trigonal AgLaOS (P3m1); GGA-PBEsol (remark: doubtful: it includes the strain energy of another functional's geometry); formation energy from the elements: -1.7 eV per atom
hexagonal Ni2In (P63/mmc); GGA-PBE; formation energy from the elements: 0.0 eV per atom
orthorhombic ordered CGe0.5Si2.5 (Cmm2); r²SCAN; formation energy from the elements: 0.3 eV per atom
WGeSi (Pm); r²SCAN (remark: doubtful: it includes the strain energy of another functional's geometry); formation energy from the elements: -0.1 eV per atom
hexagonal ordered W0.5Mo0.5SSe (P-6m2); PET-OMat-S+D3(BJ) (machine-learned potential); formation energy from the elements: -0.8 eV per atom
orthorhombic Al8Cu2Ni5Ir (Cmmm); SevenNet-l3i5 (machine-learned potential); formation energy from the elements: -0.6 eV per atom
cubic NiTaSi (F-43m); GGA-PBE; formation energy from the elements: -0.3 eV per atom
rhombohedral AuCuO2 (R-3m); r²SCAN; formation energy from the elements: 0.0 eV per atom